Computed values

[r2SCAN on HSE06 geometries] AlN, (O_N + Hf_Al) complex, charge -1, spin 1/2, about Cs symmetry, nucleus: Al with 3 N at 1.94 to 1.96 Å, 2.7 Å from the atom with the most spin: aluminum-27 nuclear quadrupole coupling eQV_zz/h = -10.4 MHz, Voronoi spin population of the atom = 0.100 electrons
[r2SCAN+rVV10] GaN with dual cation substitution by Mg (25%) and W (8.33%) in the layered-hexagonal (h-BN-type) phase, layers held planar, σ = 0, single SQS configuration, Ga₃₂Mg₁₂W₄N₄₈: cell volume normalized per cation site = 22.83 Å³, axial ratio c/a = 1.340
[DFT-PBEsol] (101)-oriented alpha-cristobalite SiO₂ with 4.9 Q3 Si-OH surface sites per nm², band of the Zr-O stretch of OH bonded to Zr (mixed with the motion of the slab's own bonds; one mode per cell) at the reacting site after the step Zr-O-H* + HfCl4 → Zr-O-HfCl3* + HCl (earlier: ZrCl4 binds at O-H and loses Cl as HCl, then H2O replaces the grafted group's Cl with OH, releasing HCl (three times)), in-plane cell area of 1.6 nm² (remark: such values missed their lab check in r2SCAN+rVV10; the product may have lower forms; less sure, as it couples to atoms that were held): ω_harm = 638 cm^-1
[rev-vdW-DF2] SiH₃N(CH₃)₂ adsorbate on the Si-terminated (011) surface of PtSi (axis setting b < a < c) precovered with 5.1 F atoms per nm², in-plane cell area 1.58 nm²: net QTAIM charge on the adsorbate = 0.34 e, change in work function due to adsorption = -1.04 eV, highest harmonic wavenumber of the adsorbate = 3032 cm^-1
[DFT-PBEsol] uncovered (0001) face of ruthenium, band of the rock of CH3 bonded to Si (the lower in wavenumber of 2 such; 3 modes per cell) at the reacting site after the step SiMe3* → SiMe2* + Me* (earlier: SiMe3(NMe2) dissociates at its bond to NMe2), in-plane cell area of 1.0 nm² (remark: such values missed their lab check in r2SCAN+rVV10; the product may have lower forms): mean harmonic wavenumber weighted by IR intensity = 680 cm^-1
[transition-state theory with Eckart tunneling on PBE0-D3(BJ)//ωB97X-D3(BJ)] gas-phase protonolysis Rh(hfac)(CO)₂ + HI → RhI(CO)₂ + Hhfac, Hhfac: hexafluoroacetylacetone (enol), hfac: hexafluoroacetylacetonate (remark: the same calculation in ωB97M-V missed its lab check on rates): log10 rate constant (cm3 molecule-1 s-1, 100 °C, high-P limit) = -21.1, log10 rate constant (cm3 molecule-1 s-1, 200 °C, high-P limit) = -19.3, log10 rate constant (cm3 molecule-1 s-1, 300 °C, high-P limit) = -18.1, log10 rate constant (cm3 molecule-1 s-1, 400 °C, high-P limit) = -17.2
[rev-vdW-DF2] AlI on the Al/Rh-terminated (110) surface of RhAl at an initial Cl coverage of 6.9 atoms nm⁻², in-plane cell area 1.01 nm² (remark: an adsorbed state may be short-lived): net QTAIM charge on the adsorbate = 1.44 e, change in work function due to adsorption = 0.17 eV, highest harmonic wavenumber of the adsorbate = 371 cm^-1
[LAK on r2SCAN geometries] gallium zinc oxide (amorphous, 1 Ga per 2 Zn), O atom (bonded to 2 Ga and 1 Zn; 3.65 Å from the defect) at interstitial H (charge +1; as a hydroxyl; nearest metals Ga at 2.4 Å, Zn at 2.4 Å, Zn at 2.5 Å, Zn at 2.9 Å and Zn at 3.0 Å) (remark: such values missed their lab check; a learned potential made the glass; includes a lasting rearrangement of the glass): ¹⁷O quadrupolar coupling constant C_Q = 4.19 MHz
[HSE06 on r2SCAN geometries] amorphous oxide with a metal composition of In:Ga:Zn = 5:1:6, Zn atom (bonded to 4 O at 1.92 to 2.25 Å), defect-free, melt-quenched sample 7 (remark: such values missed their lab check; a learned potential made the glass): C_Q (e²qQ/h) of ⁶⁷Zn = -33.5 MHz
[HSE06 on r2SCAN geometries] indium zinc oxide (amorphous, 1 In per 2 Zn), O atom (bonded to 2 In and 2 Zn; 2.78 Å from the defect) at interstitial H (charge -1; as H on metal; nearest metals Zn at 1.8 Å, In at 2.0 Å, Zn at 2.8 Å, Zn at 3.0 Å and In at 3.0 Å) (remark: such values missed their lab check; a learned potential made the glass; usually not the lowest form at this charge; the sign means little, as η is near 1): ¹⁷O quadrupolar coupling constant C_Q = 2.26 MHz
[ωB97M-V/SMD//B3LYP-D4] first activated complex formed as HF splits the titanium–oxygen bond of Ti(OH)₃-OTi(OH)₃ (a cluster mimicking TiO₂) in aqueous solution, 6 further explicit waters, etchant at 1 mol/L, a path on which the metal first binds the new group; at this point: Ti-F forms: Wiberg bond order (WBO) of the titanium–oxygen bond to the leaving group = 0.68, IAO atomic charge at the Ti centre = 1.49 e, net atomic charge of the leaving O from IAO population analysis = -0.68 e, Wiberg bond order (WBO) of the forming titanium–fluorine bond = 0.07
[r2SCAN+rVV10] polar orthorhombic (Pca21) HfO₂ with Y on 6.25% of the cation sites and compensating vacancies on 1.56% of the O sites, in-plane cell vectors of the polar phase's (001) plane scaled by +3% biaxial strain, own orientation of lowest energy, one special quasi-random Hf₃₀Y₂O₆₃ cell (remark: not checked against measurements): ΔE relative to the polar Pca2_1 film = -27.3 meV per formula unit
[ωB97X-D3(BJ)] oxidative addition reaction RhCl(CO)₂ + HBr → RhHBrCl(CO)₂ in the gas phase: product Br-H distance for the bond that was broken = 2.87 angstrom, Mayer's bond order for the ruptured bromine-hydrogen bond in the reaction product = 0.00, Rh-Br distance in the product (new bond) = 2.43 angstrom, Rh-Br Mayer BO (bond formed, product) = 0.93, Rh-H distance in the product (new bond) = 1.49 angstrom, Rh-H Mayer BO (bond formed, product) = 0.95
[r2SCAN+rVV10] V_O near the interface of m-HfO₂ (001) over amorphous SiO₂, 6.0 Å into the amorphous SiO2 from interface 1, total charge 0, reaction: Si-Si + HCl → Si-Cl + H-Si (remark: one path at one site in one model; the reactants have a lower arrangement; not checked against measurements): ΔE‡ (forward) = 1.16 eV, ΔE_rxn = -0.77 eV
[DFT-HSE06] β-Ga₂O₃, (Li_Ga + Hf_Ga) complex, charge 0, spin 1/2, on the Ga site with 6 O at a mean 2.00 Å and the Ga site with 6 O at a mean 2.00 Å, about C1 symmetry, nucleus: Ga with 6 O at 1.93 to 2.06 Å, 2.06 Å from the atom with the most spin (remark: the isotropic part lacks core polarization): ⁶⁹Ga A-tensor eigenvalue of least magnitude = -43.7 MHz, ⁶⁹Ga principal hyperfine coupling constant (second largest in magnitude) = -44.2 MHz, principal value of A(⁶⁹Ga) with the greatest magnitude = -45.3 MHz
[LAK on r2SCAN geometries] amorphous oxide with a metal composition of In:Ga:Zn = 1:3:6, O atom (bonded to 2 Ga and 2 Zn; 3.18 Å from the defect) at an O vacancy (charge 0; the missing O was bonded to 2 Ga and 1 Zn; nearest metals Ga at 1.5 Å, Ga at 1.6 Å, Zn at 2.4 Å, Ga at 3.3 Å and Zn at 3.5 Å) (remark: such values missed their lab check; a learned potential made the glass): ¹⁷O quadrupolar coupling constant C_Q = 2.20 MHz
[RPBE] P/Au(111) (single adatom) (remark: not checked against measurements): energy of adsorption from the free atom (negative for stable adsorption) = -3.236 eV
[r2SCAN with a full core hole] amorphous oxide with a metal composition of In:Ga:Zn = 3:1:2, O atom (neighbours In at 2.04 Å (which has 6 O), In at 2.08 Å (6 O), In at 2.19 Å (6 O)), pristine structure from quench run 7, 1 eV line broadening, absolute energy scale set by the measured peak of ZnO (remark: such values missed their lab check; a learned potential made the glass): E_onset (O K-edge, σ = 0.25 Mb) = 531.53 eV, O K-edge absorption centroid position in the 528–548 eV window = 538.23 eV, O K-edge XANES peak energy (peak 1 of 2) = 533.5 eV, photon energy of O K-edge absorption peak 2 of 2 = 537.5 eV
[DFT-r2SCAN] ordered In₀.₂₅Al₀.₇₅P (P4̄3m), Na_In defect, atomically ordered alloy (remark: the spin is unsure): Na local moment for q = -1 (PAW sphere) = 0.01 μB
[r2SCAN ΔSCF] bixbyite In₂O₃ (Ia3̄), (Zr_In + Mg_In) complex, charge 0, on the In site with 6 O at 2.18 Å and the In site with 6 O at 2.13 to 2.23 Å, atom: O with 2 In at 2.13 to 2.20 Å, 1 Zr at 2.14 Å and 1 Mg at 2.20 Å, 2.1 Å from the defect (remark: such values missed their lab check): O 1s core-level shift relative to the perfect crystal = -0.10 eV, initial-state O 1s binding-energy shift with respect to the pristine crystal = -0.29 eV, final-state contribution to the O 1s core-level shift relative to the perfect crystal = 0.19 eV
[binary-encounter-Bethe (BEB) theory on G0W0 levels//ωB97X-D3(BJ)] gaseous RuMeCl3, name: trichloro(methyl)ruthenium (remark: not checked against measurements; a ground state's spin is unsure): total cross section for ionization by electron impact at 10 eV = 0.110 Å², total cross section for ionization by electron impact at 12 eV = 0.596 Å², total cross section for ionization by electron impact at 15 eV = 2.97 Å², total cross section for ionization by electron impact at 20 eV = 7.58 Å², total cross section for ionization by electron impact at 30 eV = 13.6 Å², total cross section for ionization by electron impact at 50 eV = 18.3 Å²
[PBEsol on HSE06 geometries] diamond (C), (Be_C + B_C) complex, charge 0, spin 1/2, about Cs symmetry, nucleus: C with 3 C at 1.50 to 1.52 Å and 1 Be at 1.68 Å, with the most spin (remark: probably depends on the cell's size): isotropic HFCC for ¹³C = 23.6 MHz, b(¹³C) (where A∥ = a + 2b) = 20.6 MHz, Voronoi spin population of the atom = 0.161 electrons
[r2SCAN on HSE06 geometries] Ge, (V_Ge + N_Ge) complex, at the measured lattice, charge 0, spin 1/2, about Cs symmetry, nucleus: Ge with 3 Ge at 2.45 to 2.47 Å, with the most spin (remark: probably depends on the cell's size; sensitive to the k-mesh; rough, as it's sensitive to the k-mesh; the isotropic part lacks core polarization): a_iso(⁷³Ge) = -153 MHz, ⁷³Ge dipolar hyperfine constant T (A∥ = a_iso + 2T) = -15.1 MHz
[PBEsol on r2SCAN geometries] bare Cu(111), one impact of a neutral 5 eV Cl atom, incident along the normal, on a line that passes 0.71 Å from Cu at the top and 1.90 Å from Cu at the top, slab at 0 K, at the moment of the greatest force on the projectile (remark: not checked against measurements; one trajectory, not a mean): P.E. w.r.t. the resting slab and a non-interacting projectile = 1.04 eV